DFT results

* the reaction IrO(Cp)* → IrO* + (Cp)* on Ir(211): RPBE//rev-vdW-DF2 (remark: this method puts whole depositions too far uphill) reaction energy for separately adsorbed reactants and products -1.21 eV
* amorphous Al$_{2}$O$_{3}$ surface bearing 7.2 OH groups per nm², reaction O-H* + Mo(PhEt)2 → O-Mo(PhEt)(PhEt·H)* (Mo(PhEt)2 = bis(ethylbenzene)molybdenum) at a full inhibitor layer of acetylacetone (enol) (bound by Hacac + OH* → C5H7O2* + H2O; 3.6 per nm²), surface cell area 1.11 nm²: optB88-vdW//r2SCAN+rVV10 (remark: not checked against measurements; one patch of a glass that a learned potential made; the slab has a lower form) reaction energy from the separated reactants to the adsorbed products 2.02 eV
* the reaction OH* → H* + O* on Co(0001): optB88-vdW//rev-vdW-DF2 (remark: not checked against measurements) reaction energy for separately adsorbed reactants and products -0.29 eV
* surface reaction Ta(NH)Br$_{2}$* → TaBr$_{2}$* + NH* on the N termination of ε-phase TaN(10$\bar{1}$1): RPBE//rev-vdW-DF2 (remark: this method puts whole depositions too far uphill) reaction energy for separately adsorbed reactants and products 0.48 eV
* amorphous Si$_{3}$N$_{4}$ film surface with NH$_{2}$ and NH site densities of 4.3 and 4.3 nm⁻², respectively, reaction N-H* + CoCp(CO)2 → N-Co(CO)2* + CpH (CoCp(CO)2 = dicarbonyl(cyclopentadienyl)cobalt), surface cell area 1.16 nm²: rev-vdW-DF2//r2SCAN+rVV10 (remark: not checked against measurements; its edge-sharing tetrahedra may be unusually reactive; one patch of a glass that a learned potential made; the slab has a lower form) reaction energy from the separated reactants to the adsorbed products 0.49 eV, overall reaction energy, separated reactants to separated products 0.90 eV, desorption energy of the gaseous by-product 0.41 eV
* Mo(110) whose terrace holds 3.6 Br atoms per nm², etch step *MoBr + *Br → MoBr2(g) (the Mo is an adatom, and takes Br from the terrace), 1.12 nm² supercell: rev-vdW-DF2//r2SCAN+rVV10 (remark: not checked against measurements; the open-shell product is less sure) reaction energy with the separated products as the final state 6.23 eV, product desorption energy 6.28 eV
* decomposition of adsorbed BHN(C(CH$_{3}$)(NCH$_{3}$))(CH$_{3}$) to adsorbed N,N'-dimethylacetamidinate and adsorbed BH over Rh(111), Me-amd: N,N'-dimethylacetamidinate: optB88-vdW//rev-vdW-DF2 (remark: not checked against measurements) reaction energy for separately adsorbed reactants and products 0.28 eV
* reaction cyclo[CCCHCHCH]* → CCHCHCHC* on Ru/Si-terminated CsCl-type RuSi(110): rev-vdW-DF2 (remark: not checked against measurements) reaction energy for separately adsorbed reactants and products -0.08 eV
* ligand dissociation over Si-terminated Mo$_{3}$Si(110) (*Mo((CH$_{3}$)$_{3}$CN) → *Mo + *(CH$_{3}$)$_{3}$CN): rev-vdW-DF2 (remark: this method puts whole depositions too far uphill) reaction energy for separately adsorbed reactants and products 0.43 eV
* the reaction Ni(EtCp)2* + O* → Ni(cyclo[C(CHCH3)CHCHCHCH])(EtCp)* + OH* on Ni(111): optB88-vdW//rev-vdW-DF2 (remark: this method puts whole depositions too far uphill) reaction energy for separately adsorbed reactants and products -1.31 eV
* CH$_{3}$CH$_{2}$CH$_{2}$C(a) → CH$_{3}$CH$_{2}$CHC(a) + H(a) on the Si-terminated (111) face of CoSi$_{2}$: optB88-vdW//rev-vdW-DF2 (remark: not checked against measurements) reaction energy for separately adsorbed reactants and products -0.09 eV
* the reaction CO* → C* + O* on Al/Ni-terminated NiAl(110) precovered with 4.3 CO per nm², 0.94 nm² cell: r2SCAN+rVV10//rev-vdW-DF2 (remark: not checked against measurements) reaction energy for separately adsorbed reactants and products -0.59 eV
* clean W(110) surface, reaction Hf(MeCp)2Me(OMe) → C14H19HfO* + H* (by C-H scission; Hf(MeCp)2Me(OMe) = methoxo(methyl)bis(methylcyclopentadienyl)hafnium) at a full inhibitor layer of (dimethylamino)trimethylsilane (bound by SiMe3(NMe2) → SiC5H14N* + ½ H2; 2.0 per nm²), surface cell area 1.48 nm²: rev-vdW-DF2//r2SCAN+rVV10 (remark: not checked against measurements; the inhibitors move aside, over an unknown barrier) reaction energy from the separated reactants to the adsorbed products -0.32 eV
* otherwise bare Si(001)-(2×1), reaction PHC(CH3)3* → PH* + H* + CH2C(CH3)2(g) (β-hydride elimination; the group's β H atom goes to a surface Si atom that is three or more bonds from its site) at the two atoms of one dimer (Si-PHC(CH3)3 and Si-H), 2.36 nm² supercell: HSE06-D3(BJ)//r2SCAN+rVV10 (remark: not checked against measurements; the surface rearranged as it relaxed) energy change of reaction, final state = separated products 0.93 eV, reaction energy ΔE before by-product desorption, products adsorbed 0.45 eV, desorption energy of the gaseous product 0.48 eV
* methylated amorphous SiO2 (a model of SiOCH), with 2.8 Si-CH3 and 1.4 OH per nm², reaction [C5H15N2Si]* + Ru(tmm)(CO)3 → [C5H15N2Si]Ru(tmm)(CO)2* + CO (Ru(tmm)(CO)3 = tricarbonyl(trimethylenemethane)ruthenium) at a full inhibitor layer of tris(dimethylamino)(methyl)silane (bound by SiMe(NMe2)3 + H* → SiC5H15N2* + C2H7N; 0.7 per nm²), 1.45 nm² cell: r2SCAN+rVV10 (remark: not checked against measurements; one patch of a glass that a learned potential made; the slab may have a lower form) reaction energy from the separated reactants to the adsorbed products 0.55 eV, overall reaction energy, separated reactants to separated products 0.77 eV
* clean Si(001)-(2×1) with a top layer of Ge, reaction Al (second layer) + Ge (top layer) → Al (top layer) + Ge (second layer) (direct exchange between the top two layers; the two bonded atoms swap places directly, with no adatom or vacancy to help), 2.36 nm² supercell: RPBE//r2SCAN+rVV10 (remark: not checked against measurements) E$_{rxn}$ -0.58 eV, reaction energy to the product, at the best site found -0.33 eV